Simulation summary

r2SCAN meta-GGA predicts that AgIn2Ga (space group Amm2) has an electrons per atom (filled shells, Ag 4d) of 9.7, a band centre from the Fermi level (filled shells, Ag 4d) of -5.50 eV, an electrons per atom (filled shells, In 5s) of 1.3, a band centre from the Fermi level (filled shells, In 5s) of -4.88 eV, an electrons per atom (filled shells, In 5p) of 1.8 and a band centre from the Fermi level (filled shells, In 5p) of -3.58 eV. r2SCAN meta-GGA gives Rb2AgF6 (space group C2/m) a distance to the next valence band of its spin of 0.95 eV. r²SCAN+rVV10 gives BiGe4Te5 (space group Immm) a bulk modulus of 51 GPa. r2SCAN meta-GGA predicts that Ba3YGa2O8 (space group C2/m) has a nearest neighbours (Ga–O) of 1.84 Å, a nearest neighbours (Y–O) of 2.22 Å and a nearest neighbours (Ba–O) of 2.53 Å. r2SCAN meta-GGA predicts that V6IrAu (space group Pm-3) has a states at Fermi level with spin-orbit coupling of 1.08 per eV per atom. r2SCAN meta-GGA predicts that Y3Fe2Al4 (space group P-1) has a states at the Fermi level of 0.63 per eV per atom. r²SCAN+rVV10 gives Ag3ZrTe4 (space group P-43m) a states at the Fermi level of 1.00 per eV per atom. r²SCAN+rVV10 shifted to the HSE06 gap predicts that HgGaTeCl (space group P3m1) has a refractive index at long wavelengths of 2.51, an electronic permittivity of 6.31, a refractive index at 589 nm of 2.84, a birefringence at long wavelengths of 0.141, a birefringence at 589 nm of 0.189 and an onset of direct absorption at 1 per μm of 2.45 eV. r²SCAN+rVV10 gives NaCu2NpCl8 (space group P-1) a magnetisation of 0.078 T. r2SCAN meta-GGA gives LaCo3Cu2 (space group P6/mmm) a net moment of 0.0 μB per atom. r2SCAN meta-GGA predicts that V2Co9Ga (space group P4/mmm) has an electrons per atom (filled shells, Ga 4p) of 2.7 and a band centre from the Fermi level (filled shells, Ga 4p) of -4.53 eV. r²SCAN+rVV10 shifted to the HSE06 gap predicts that AgAlSiTe4 (space group I-4) has a theoretical onset above band gap of 0.71 eV, an onset of direct absorption at 10 per μm of 2.66 eV, a direct absorption at 589 nm of 0.00 per μm and an efficiency of an ideal solar cell 0.5 μm thick by direct absorption of 8.7 %. r2SCAN meta-GGA predicts that Co4Ni3Pt (space group Pmma) has a volume of 11 Å³ per atom. r²SCAN+U gives LiNbO3-type FeScO3 a mean Bader charge (Fe) of 1.90 e, a mean Bader charge (Sc) of 2.11 e and a mean Bader charge (O) of -1.34 e. HSE06 hybrid DFT gives BaFe2Nb2O9 (space group Fmm2) a theoretical band gap of 2.6 eV. r2SCAN meta-GGA predicts that Sr2Pt4Zn3Ge (space group P-4m2) has a field gradient Vzz (Sr) of -0.58 ×10²¹ V/m², a field gradient's asymmetry (Sr) of 0.07, a quadrupole coupling size (Sr) of 4.30 MHz, a highest NQR line (Sr) of 0.716 MHz, a field gradient Vzz (Ge) of -1.52 ×10²¹ V/m² and a field gradient's asymmetry (Ge) of 0.00.